compound	symmetry	method	N(E$_F$) [per eV per atom]
C16 Zr$_2$Fe	-	r²SCAN	1.25
tetragonal CeBiNpN$_2$	I4mm	r²SCAN	0.39
Rh2AuIn4	R-3m	r²SCAN	0.41
monoclinic CaAuGaAl	C2/m	r²SCAN	0.27
Ba2NiPt4Sb3	P-4m2	r²SCAN	0.46
rhombohedral Sr$_2$ScNi$_9$	R$\bar{3}$m	r²SCAN	0.61
orthorhombic La$_6$Ag$_5$Ga	Immm	r²SCAN	0.90
monoclinic Sr$_2$CuPtO$_6$	P2$_1$/c	r²SCAN+U	0.36
monoclinic BaMg$_3$Au	P2$_1$/m	r²SCAN	0.46
cubic Pd$_2$PtSb	F$\bar{4}$3m	r²SCAN	0.50
YPt3Ga2	P63/mmc	r²SCAN	0.33
NiGa2	Fm-3m	r²SCAN	0.39
monoclinic Zr$_2$NbS$_6$	C2/m	r²SCAN+rVV10	0.33
trigonal Fe$_2$Rh	P$\bar{3}$m1	r²SCAN	0.22
rhombohedral Y$_8$NiSe$_3$S$_4$	R$\bar{3}$m	r²SCAN	0.33
hexagonal Mg$_{10}$Zn$_3$Ga$_3$	P$\bar{6}$2m	r²SCAN	0.34